Calculated properties

1. Si5GeN8 (Pm), -1.5% biaxial strain in the (001) plane: r2SCAN electron effective mass 0.46 electron masses
2. SnZnS2 (P4/mmm): PBE formation energy 0.01 eV per atom